| Compound | System | Method | Remark | Result |
|---|---|---|---|---|
| α-cristobalite SiO2(101) with 4.9 single silanols per nm² | reaction O-H* + SnEt4 → O-SnEt3* + C2H6 (first ligand exchange), 1.63 nm² cell | HSE06-D3(BJ)//r2SCAN+rVV10 | - | calculated gap between the highest occupied and lowest unoccupied levels of the unreacted thin slab (surface states included) 7.75 eV; slab HOMO energy vs. vacuum before reaction -9.20 eV; E_LUMO − E_vac of the slab before reaction -1.44 eV; calculated thin-slab band gap including surface states at the transition state 6.01 eV; calculated HOMO–LUMO gap of the thin slab after reaction (including surface states, any gaseous by-product removed) 5.90 eV; post-reaction HOMO level of the slab relative to E_vac (any gaseous by-product removed) -6.82 eV |
| (2×1) Si(100) with one chlorine atom chemisorbed on each atom of the surface dimers | etch step ClF(g) → Cl (on the site's neighbour Si and a further Si) + F (on the site's own Si), with the surface's Si-Si parted, and Si-Cl formed (the first reaction of ClF near the Si-Si dimer bond of (*Si)2(*SiCl)SiCl), A_cell = 1.18 nm² | HSE06-D3(BJ)//r2SCAN+rVV10 | its k-points omit Γ, so the gap may be too wide | calculated gap between the highest occupied and lowest unoccupied levels of the thin slab before reaction, including surface states 1.95 eV; slab HOMO energy vs. vacuum before the reaction step -6.55 eV; vacuum-aligned LUMO level of the starting slab -4.60 eV |